DFT results

Task: estimate the DFT-r2SCAN result for Ca4Bi2O9 (P-3c1).
Answer: highest LO frequency of the IR-active modes 611 1/cm

Q: What does r2SCAN and r2SCAN+rVV10 give for Ca3As2P (P-62m)?
A: The highest LO frequency of the IR-active modes is 297 1/cm.

Task: estimate the DFT-r2SCAN result for SrPdF₆ (strontium palladium fluoride) (R3̄).
Answer: highest LO frequency of the IR-active modes 653 1/cm

Task: estimate the r2SCAN+U and HSE06 result for Zn₃MnO₄ (zinc manganese oxide) (Pmn2₁).
Answer: highest LO frequency of the IR-active modes 584 1/cm

Task: estimate the r2SCAN and r2SCAN+rVV10 result for Sr14Sn3As12 (R3).
Answer: highest LO frequency of the IR-active modes 220 1/cm

Task: estimate the r2SCAN and r2SCAN+rVV10 result for Sr₅SnSe₆ (strontium tin selenide) (C2/m).
Answer: highest LO frequency of the IR-active modes 202 1/cm

Task: estimate the DFT-r2SCAN result for CaLu₂S₄ (calcium lutetium sulfide) (Pnma).
Answer: highest LO frequency of the IR-active modes 342 1/cm

Q: What does r2SCAN+U and HSE06 give for SrCo2(PO4)2 (P-1)?
A: The highest LO frequency of the IR-active modes is 1186 1/cm.

Q: What does DFT-r2SCAN give for sillimanite (Al₂SiO₅) (Pnma)?
A: The highest LO frequency of the IR-active modes is 1233 1/cm.

Task: estimate the PBEsol+U result for Eu₂GeSe₄ (P2₁).
Answer: highest LO frequency of the IR-active modes 297 1/cm

Task: estimate the DFT-r2SCAN result for NaCdSbS₃ (C2/c).
Answer: highest LO frequency of the IR-active modes 342 1/cm

Task: estimate the r2SCAN and r2SCAN+rVV10 result for magnesium dibromide (P3̄m1).
Answer: highest LO frequency of the IR-active modes 340 1/cm

Task: estimate the r2SCAN+U+rVV10 and HSE06 result for FeSb(PO₄)₂ (P2₁/m).
Answer: highest LO frequency of the IR-active modes 1218 1/cm

Q: What does DFT-r2SCAN give for sodium trithiophosphate (Cmc2₁)?
A: The highest LO frequency of the IR-active modes is 1058 1/cm.

Task: estimate the DFT-r2SCAN result for KTe₃O₆F (R3̄).
Answer: highest LO frequency of the IR-active modes 752 1/cm

Q: What does r2SCAN+U and PBEsol+U give for K2NiF4-type Sr₂MnO₄?
A: The highest LO frequency of the IR-active modes is 686 1/cm.

Q: What does DFT-r2SCAN give for cadmium selenite (Pnma)?
A: The highest LO frequency of the IR-active modes is 797 1/cm.

Q: What does r2SCAN and HSE06 give for Li₂Cu₅Si₄O₁₄ (P1̄)?
A: The highest LO frequency of the IR-active modes is 1076 1/cm.

Q: What does r2SCAN+U and HSE06 give for SrMgNiF₆ (strontium magnesium nickel fluoride) (P3̄1c)?
A: The highest LO frequency of the IR-active modes is 541 1/cm.

Task: estimate the DFT-r2SCAN result for ZnGaAlS₄ (zinc gallium aluminum sulfide) (I4̄).
Answer: highest LO frequency of the IR-active modes 481 1/cm

Q: What does DFT-r2SCAN give for Cu₂HgSiSe₂S₂ (C2)?
A: The highest LO frequency of the IR-active modes is 501 1/cm.

Task: estimate the r2SCAN and r2SCAN+rVV10 result for KF·2H2O (Pmc21).
Answer: highest LO frequency of the IR-active modes 3601 1/cm

Task: estimate the r2SCAN+U and HSE06 result for potassium nickel phosphate (Pna2₁).
Answer: highest LO frequency of the IR-active modes 1143 1/cm

Q: What does r2SCAN and r2SCAN+rVV10 give for Sr(OH)2·H2O (Pmc21)?
A: The highest LO frequency of the IR-active modes is 3778 1/cm.